Calculated properties

Compound	Symmetry	Method	Formation energy [eV atom⁻¹]	lab value
rhombohedral Ta3Mg5N8	No. 166	r²SCAN	-1.30	-
ScIn5GaAl5O18	Cm	r²SCAN	-2.61	-
rhombohedral InY3O6	No. 148	r²SCAN	-3.36	-
Mg2ZnO3	Pnma	r2SCAN+rVV10	-2.57	-
monoclinic ordered Hf14.5Ti0.5O16N9	No. 8	r²SCAN	-3.02	-
Ni8Zn6Te	P4/mmm	r²SCAN	-0.17	-
triclinic IrBi23O36	No. 1	r²SCAN	-1.23	-
Ta3NbSn	P4/nmm	r²SCAN	0.01	-
V5GaC2	Immm	r²SCAN	-0.48	-
trigonal boron nitride (BN)	No. 165	r2SCAN+D4	-1.40	BN (phase not stated): formation enthalpy -59.97 kcal/mol, or -1.3 eV/atom (298 K, crystalline, fluorine bomb calorimetry)
Fe9Co2Cu	P4/mmm	r²SCAN	-0.05	-
Sr2Ca3V3O13	P1	r2SCAN+U	-2.99	-
La3CuO3Se2	P4/nmm	r²SCAN	-2.87	-
orthorhombic SnIn2ZnN4	No. 31	r²SCAN	-0.09	-
Mg5Zn2O7	C2/m	HSE	-2.40	-
Rh2TiSn	Pmma	r²SCAN	-0.61	-
Cu2O	Pn-3m	HSE	-0.49	formation enthalpy -168.6 kJ/mol (cuprite, 298 K)
triclinic Ga2MoTiGe2	No. 1	r²SCAN	-0.28	-
orthorhombic InPb2Te2I	No. 63	r²SCAN	-0.47	-
tetragonal Cu3SbTe4	No. 121	r²SCAN	-0.10	-
ZrGa2Al	I4/mmm	r²SCAN	-0.47	-
monoclinic magnesium gallium sulfide (MgGa2S4)	No. 15	r²SCAN	-1.08	-
cubic strontium metagermanate (SrGeO3)	No. 221	r2SCAN+rVV10	-2.53	-
triclinic RbMg6BF16	No. 2	r²SCAN	-3.65	-